First-principles data

[r²SCAN + T-matrix and Boltzmann transport] zinc-blende GeSi [F-43m], Mn on Si's site, ordered model, neutral, 3 unpaired electrons (remark: this method missed its lab check; leaves out scattering by the defect's spin or reorientation; rough, as its electronic state depends on the k-points; the real, disordered material conducts heat much less well; sensitive to a small gap between the defect's levels): lattice thermal conductivity at 300 K (1e17 defects/cm³) = 125 W/(m K), lattice thermal conductivity at 300 K (1e18 defects/cm³) = 109 W/(m K), lattice thermal conductivity at 300 K (1e19 defects/cm³) = 70.2 W/(m K), lattice thermal conductivity at 300 K (1e20 defects/cm³) = 28.7 W/(m K)
[r²SCAN-D4/SMD//B3LYP-D4 with no outer waters and a literature proton hydration energy] aqueous half-reaction [CoCl4(H2O)2]⁻ + e⁻ ⇌ [CoCl4]²⁻ + 2 H2O (remark: the same calculation in ωB97M-V/SMD missed its lab check; the method's mean absolute error on like measurements is 0.26 V; a closed shell was kept, though an open one is lower; a structure keeps a stray imaginary mode): standard reduction potential vs SHE = 1.40 V
[r²SCAN+rVV10] hydroxylated α-Al2O3(0001) surface with 15.3 bridging OH groups per nm², Ru atom (in C8H8O2Ru; bonded to 6 C, and to O of the surface) of the adsorbed product of the step Ru(chd)(CO)3 → Ru(chd)(CO)2* + CO (chd = 1,3-cyclohexadiene), areal coverage of 0.73 per square nanometer (remark: the product may have lower forms): shortest bond length Ru-C = 1.87 Å, longest bond length Ru-C = 2.25 Å, bond length Ru-O (to the surface) = 2.38 Å, height above the adsorbate-free surface's top heavy atom = 2.5 Å
[HSE06 on r²SCAN geometries] amorphous oxide with a metal composition of In:Ga:Zn = 3:2:1, O vacancy holding one H (charge 0; as H on metal; the missing O was bonded to 1 In, 2 Ga and 1 Zn; nearest metals In at 1.8 Å, Ga at 2.0 Å, Zn at 2.2 Å, Ga at 2.5 Å and Ga at 3.5 Å) (remark: not checked against measurements; a learned potential made the glass; it may ionize in a larger cell; this form is never the stable one in HSE06): standard deviation of the whole ESR pattern from In, Ga and H hyperfine splittings = 154.4 mT, standard deviation of the whole ESR pattern from In, Ga and H hyperfine splittings (without the nucleus that adds most) = 49.7 mT, participation ratio of the spin (as a share of a cell of about 170 atoms) = 0.050
[hybrid DFT (HSE06)] YAl3N4 [Cm], F interstitial defect (F_i), alloy with an ordered atomic arrangement (remark: the guest may have taken a host atom's site; this charge state isn't settled): distance from the F atom to its nearest neighbour, Al (charge +3) = 1.91 Å
[r²SCAN+rVV10] amorphous SiO2 with 4.1 OH per nm², MoO2Cl2 adsorbed on a full inhibitor layer of 1,3-diisopropylimidazol-2-ylidene (bound by IiPr + H* → C9H17N2*; 0.7 per nm²), 1.45 nm² cell (remark: one patch of a glass that a learned potential made; the slab has a lower form): shortest distance from the molecule's Cl to the surface's H = 1.97 Å, shortest distance from the molecule's Mo to the surface's O = 1.94 Å, height of the precursor's Mo above the undisturbed layer's top heavy atom = -1.0 Å, net Bader charge of the adsorbed molecule = -0.26 e
[DFT (PBEsol)] clean AlAs(110), band of the bend of AsH bonded to three Al (the lower in wavenumber of 2 such; one mode per cell) at the reacting site after the step AsH2C(CH3)3(g) → AsHC(CH3)3* + H* (at two bonded surface atoms (bare Al and bare As)), 1.4 nm² surface cell (remark: not checked against measurements; the product may have lower forms; rough, from few k-points): infrared intensity (per cell, summed over both in-plane directions) = 53 km/mol
[ωB97M-V/SMD//B3LYP-D4 with 12 explicit outer waters] aqueous [Fe(C2H4NO2)(H2O)4]⁺ ion, octahedral, quintet, ligand bound by 1 amine N and 1 carboxyl O; ligand, in any protonation state: glycinate: total intrinsic atomic orbital charge on the outer waters = 0.23 e
[ωB97M-V//ωB97X-D3(BJ)] CuH⁺ + H + 2e⁻ channel in electron ionization of gaseous CuH2 (remark: not checked against measurements): thermochemical threshold energy at 0 K = 10.69 eV
[r²SCAN on HSE06 geometries] cubic diamond (carbon), Cu at a substitutional site (CuC), charge +1, spin 1, about C3v symmetry, nucleus: C with 3 C at 1.49 to 1.52 Å and 1 Cu at 1.79 Å, 1.79 Å from the atom with the most spin, mean of 3 alike (remark: in a test radical the isotropic part was over 25% off the all-electron value): isotropic ¹³C hyperfine coupling a = 34.9 MHz, axial ¹³C hyperfine coupling b (A∥ = a + 2b) = 21.7 MHz
[CCSD(T) with measured sublimation enthalpies] the reaction Mo((CH3)3CN)2Cl2(g) + 8 O2(g) → Mo(s) + 8 CO(g) + N2(g) + 2 HCl(g) + 8 H2O(g): reaction enthalpy at 298 K = -28.06 eV
[RPBE-D3//r²SCAN+rVV10] atomic N adsorbed on aminated monoclinic HfO2(001), with 3.8 bridging NH2 and 3.8 bridging OH per nm², coverage 0.95 per nm² (remark: not checked against measurements; the surface is metastable, as it has a lower form; at best metastable, as a reacted form is lower in r2SCAN+rVV10; a bond of the surface opens): adsorption energy (negative if bound) = -1.66 eV, adsorption energy (against half a free N2 molecule) = 3.40 eV
[PBEsol on HSE06 geometries] InGaZnO4 (indium gallium zinc oxide) [P2/m], Mn on the Ga site (MnGa), Ga and Zn ordered in rows, charge +2, spin 1, about Cs symmetry, nucleus: Ga with 5 O at 1.85 to 2.09 Å, 3.35 Å from the atom with the most spin, mean of 2 alike: quadrupole coupling eQVzz/h of ⁶⁹Ga = 29.6 MHz, net spin on the atom (in its Voronoi cell) = 0.001 electrons
[RPA@PBEsol//r²SCAN+rVV10] PH3 adsorbed on Si(111), with one H on each top Si atom, coverage 0.87 per nm², intact (remark: not checked against measurements): adsorption energy (negative if bound) = -0.10 eV
[r²SCAN+rVV10] polar orthorhombic (Pca21) HfO2 with Lu on 12.5% of the cation sites and Nb on 12.5% of the cation sites, stress-free, one quasi-random Hf24Lu4Nb4O64 cell: volume per cation site = 33.26 Å³, mean polar displacement of the anions from their fluorite sites = 0.288 Å
[HISS] V_O with added N near the a-Al2O3/a-InGaZnO4 interface, 1.2 Å deep in a-Al2O3, measured from interface 1 (remark: one site in one model; includes a wider rearrangement of the stack; the same calculation in HSE06 missed its lab check): transition level above valence band of amorphous InGaZnO4 (+2/0) = 2.30 eV
[RPBE//rev-vdW-DF2] cyclic CH(SiH2)CHCHCHCH adsorbed on the Si-terminated TiSi(210) surface (lattice parameters b < c < a) (remark: the same calculation in rev-vdW-DF2 missed its lab check): formation energy (against SiH4(g), CH4(g) and H2(g)) = 6.43 eV
[B3LYP-D4/C-PCM with no outer waters] aqueous [Y(H2PO4)(H2O)7]²⁺, square antiprismatic, singlet, ligand bound by 1 phosphoryl O, protonated at phosphoryl O ×2; ligand, in any protonation state: phosphate: highest harmonic wavenumber = 3834 cm-1
[r²SCAN + SOC + Boltzmann transport with a constant relaxation time] Ba2Cd3Bi4 [Cmce], geometry optimized at the r²SCAN level, axis convention a < c < b (remark: the same calculation in r2SCAN missed its lab check on Hall coefficients for a constant mean free path; without dispersion, so weakly bound layers or chains may lie too far apart; the mean Hall coefficient's sign depends on the scattering that is assumed; may not be converged; so anisotropic that a polycrystal's value can lie far from the mean): ordinary weak-field Hall coefficient at 295 K (negative if electron-like) (field along a) = 21.9 ×10⁻¹⁰ m³/C, ordinary weak-field Hall coefficient at 295 K (negative if electron-like) (field along b) = 3.40 ×10⁻¹⁰ m³/C, ordinary weak-field Hall coefficient at 295 K (negative if electron-like) (field along c) = -5.52 ×10⁻¹⁰ m³/C, ordinary weak-field Hall coefficient at 295 K (negative if electron-like) (averaged over directions) = 6.60 ×10⁻¹⁰ m³/C
[DFT (PBEsol)] monoclinic (P21/c) HfO2 with Y on 3.12% and Sc on 3.12% of cation sites and compensating vacancies on 1.56% of O sites, 0 GPa, Hf30YScO63 quasirandom supercell, single configuration (remark: not checked against measurements): energy relative to the polar Pca21 phase = -55.6 meV per formula unit
[r²SCAN + Landauer transport] (101) symmetric tilt grain boundary about the [010] axis in θ-CuAl2, with Co replacing Cu, 1.08 solute atoms/nm² (remark: this method missed its lab check on pure metals' clean boundaries; a lower structure of the clean boundary exists; may not be converged): specific resistance added to the clean boundary's = 0.055 fΩ m², specific resistance = 0.724 fΩ m², mean electron reflection probability = 41.4 %, Landauer conductance per area = 0.5720 ×10¹⁵ S/m²
[LAK on r²SCAN geometries] amorphous oxide with a metal composition of In:Ga:Zn = 4:2:3, In atom (bonded to 5 O; 3.55 Å from the defect) at an O vacancy (charge 0; the missing O was bonded to 1 In, 1 Ga and 1 Zn; nearest metals Ga at 1.5 Å, In at 1.7 Å, Zn at 2.3 Å, In at 3.2 Å and Zn at 3.4 Å) (remark: such values missed their lab check, which had only other elements; a learned potential made the glass): quadrupole coupling C_Q of ¹¹⁵In = 187 MHz
[r²SCAN+rVV10] hydroxylated β-Ga2O3(010), with 5.8 terminal OH and 5.8 bridging OH per nm², after replacing 8.7 OH per nm² by Cl, reaction OH(surface) + 1/2 Cl2(g) → Cl(surface) + 1/2 O2(g) + 1/2 H2(g), 1.37 nm² cell (remark: not checked against measurements; a rebuilt layer, which a real surface needn't reach): mean reaction energy (from zero up to this coverage) = 1.40 eV
[rev-vdW-DF2] SiH2N(C(CH3)(NCH(CH3)2))(CH(CH3)2)/Cu(111) (remark: this method missed its lab check): formation energy (against CH4(g), NH3(g), SiH4(g) and H2(g)) = 5.24 eV